Simulation summary

| Compound | Space group | Case | Functional | Remark | Result |
|---|---|---|---|---|---|
| GaAlAsBi | R3m, #160 | - | PET-OMAD-S (machine-learned potential) | - | mean atomic volume 27.2 A^3/atom |
| ordered Sb2Se1.5Te1.5 | - | isolated sheet, +4.5% equibiaxial in-plane strain | LAK | doubtful | directional harmonic mean hole mass ⟨1/mh*⟩⁻¹ 0.874 m_0 |
| SnGeSi2O8 | Imm2 | +2.4% biaxial strain in the (100) plane | SevenNet-l3i5 (machine-learned potential) | - | energy difference ΔE with respect to the unstrained lattice 18.84 meV per atom; average in-plane stress (tensile positive) 12.55 GPa |
| Fe2Te3O8 | C2/c | - | PBE+U | - | cell parameter a 12.83 Å; cell length b 5.418 Å; unit cell dimension c 11.91 Å; lattice angle β of the conventional cell 97.30 degrees |